SnGeO4 in Cmmm, +0.75% uniaxial strain along [010]; HSE06@PBE; calculated smallest direct gap 2.308 eV
CoPd2Au2Cu in Pm, -1% biaxial strain in the (001) plane; PET-OMat-S (machine-learned potential); mean atomic volume 15.0 Å^3/atom
ordered Ta$_{0.5}$Nb$_{0.5}$V$_{2}$ in F$\bar{4}$3m; SevenNet-0 (machine-learned potential); mean atomic volume 15.1 Å^3/atom
beta-MoGe2 in I4/mmm; GGA-PBEsol; crystallographic density D$_{x}$ 8.989 g/cm³; ⟨d$_{NN}$⟩ 2.666 Å; unit cell dimension a 3.298 Å; c lattice constant 8.193 Å; shortest Mo–X distance (X any atom) 2.684 Å [experiment: density = 8.91 g/cm³ (β, MoSi2 type, calculated from X-ray cell), a = 3.313, c = 8.195 Å (β, X-ray diffraction)]
SrAlP in P4/nmm; SevenNet-l3i5 (machine-learned potential); mean atomic volume 26.6 Å^3/atom
NiPtCo$_{2}$Si$_{4}$ in Pm, at 1.5 GPa; GGA-PBEsol; DOS near E$_{F}$ (about ±0.2 eV) 0.295 states/eV per atom
FeCsTe$_{2}$O$_{6}$ in P6$_{3}$mc; PBE+U; net spin moment 0.50 μ_B/atom
InAg in Pm$\bar{3}$m; SCAN; DOS near E$_{F}$ (about ±0.2 eV) 0.367 states/eV per atom; average v$_{F}$ 12.69 10⁵ m/s
SnCd$_{2}$MgO$_{4}$ in Amm2, +2% uniaxial strain along [010]; r2SCAN+D3(BJ); unit cell dimension a 3.698 Å; b lattice parameter 7.031 Å; c lattice constant 9.203 Å; crystallographic density D$_{x}$ 5.994 g/cm³; ⟨d$_{NN}$⟩ 2.049 Å; shortest center-to-vertex distance in the Mg coordination polyhedron 1.950 Å
NiPtCo$_{6}$ in P$\bar{6}$m2, +1.6% uniaxial strain along [0001]; EAM (force field); strain energy 2.432 meV atom⁻¹; uniaxial stress (tension positive) 4.269 GPa
SnVTe$_{4}$ in P3m1; LDA; DOS near E$_{F}$ (about ±0.2 eV) 0.789 states/eV per atom; spin polarisation in the vicinity of the Fermi level 51.82 %; largest single-site spin moment (m$_{max}$) 1.468 μB
wurtzite MgO in P63mc; GGA-PBE; softest optical mode frequency at q = 0 (negative if unstable) 186.8 cm⁻¹
Ta3WSi2 in C2, +3.6% shear strain between [001] and [010]; r²SCAN; DOS near E$_{F}$ (about ±0.4 eV) 0.569 states/eV per atom; strain energy 8.098 meV atom⁻¹; shear stress σ$_{s}$ 4.661 GPa
Li$_{2}$SbNbO$_{6}$ in P4/m; GGA-PBEsol (remark: doubtful); hole effective mass (harmonic mean over directions) 1.545 m_0
ordered Ge$_{0.5}$Si$_{0.5}$O$_{2}$ in P2, -1.5% uniaxial strain along [001]; HSE06@PBE; calculated VBM–CBM gap 6.39 eV
HfZrN2 in P-6m2, +3% biaxial strain in the (11-20) plane, other dimensions held; GGA-PBE; DOS near E$_{F}$ (about ±0.2 eV) 0.300 states/eV per atom; ⟨σ$_{∥}$⟩ (tension positive) 16.05 GPa
Pb2HfSnO6 in P4mm, -1% biaxial strain in the (001) plane; GGA-PBEsol; mean atomic volume 13.7 Å^3/atom
rutile-type calcium bromide; GGA-PBEsol; hole effective mass (harmonic mean over directions) 1.617 m_0
In2AlAs3 in P3m1, -2.4% uniaxial strain along [11-20]; GGA-PBE; mean atomic volume 27.3 Å^3/atom
Zn$_{4}$ScNaAs$_{4}$ in P2/m; HSE; calculated smallest direct gap 0.673 eV
Sr2TiMoO6 in I4/m; GGA-PBE; mean atomic volume 12.5 Å^3/atom
Sn2LaTaO6 in Pmm2; GGA-PBE (remark: doubtful: it includes the strain energy of another functional's geometry); enthalpy of formation -2.24 eV per atom
AuK$_{2}$F$_{4}$ in C2/m; optB88-vdW; DOS near E$_{F}$ (about ±0.2 eV) 0.520 states/eV per atom
Co$_{17}$Th$_{2}$ in R$\bar{3}$m, +3% uniaxial strain along [11-20], other dimensions held; GGA-PBEsol; DOS near E$_{F}$ (about ±0.4 eV) 1.248 states/eV per atom; spin polarisation in the vicinity of the Fermi level -60.78 %; largest single-site spin moment (m$_{max}$) 1.623 μB; strain energy 10.10 meV atom⁻¹; uniaxial stress (tension positive) 8.351 GPa
TiKS$_{2}$ in R$\bar{3}$m; GGA-PBE; DOS near E$_{F}$ (about ±0.2 eV) 0.444 states/eV per atom; average v$_{F}$ 1.944 10⁵ m/s; spin polarisation in the vicinity of the Fermi level 60.35 %; largest single-site spin moment (m$_{max}$) 0.768 μB
SnTiBa$_{2}$O$_{6}$ in Pmm2, at 12 GPa; GGA-PBE; unit cell dimension a 4.021 Å; b lattice parameter 8.004 Å; c lattice constant 4.045 Å; crystallographic density D$_{x}$ 6.853 g/cm³; ⟨d$_{NN}$⟩ 2.123 Å; shortest center-to-vertex distance in the Sn coordination polyhedron 2.010 Å
rutile PtO2 in P42/mnm; GGA-PBE; mean atomic volume 11.3 Å^3/atom
AlIn$_{2}$P$_{3}$ in I$\bar{4}$m2; PET-MAD-S 1.6 (machine-learned potential); elastic stiffness constant C$_{44}$ 48.17 GPa; Poisson's ratio ν$_{H}$ in the Hill approximation 0.280; hardness (Vickers, empirical estimate) 5.405 GPa; isotropic aggregate V$_{P}$ 5.371 km s⁻¹; transverse acoustic velocity v$_{T}$ in polycrystalline form 2.971 km s⁻¹; Debye temperature derived from elastic moduli 342.3 K
Co$_{3}$VZr$_{2}$Si$_{3}$ in Amm2; PET-OMat-S (machine-learned potential); Hill shear modulus 87.07 GPa; Young's modulus E in the Hill approximation 223.1 GPa
CoPt3GeSi3 in Pm, +1.5% uniaxial strain along [100]; GGA-PBE; longest Ge bond length in the first coordination shell 2.667 Å; ⟨ε$_{⊥}$⟩ -0.527 %
CdZnAl4O8 in F-43m, +4.5% uniaxial strain along [110], other dimensions held; LDA (remark: doubtful); hole effective mass (harmonic mean over directions) 0.805 m_0
SnZnGe$_{2}$O$_{7}$ in C2; GW (G₀W₀@PBE); calculated smallest direct gap 4.282 eV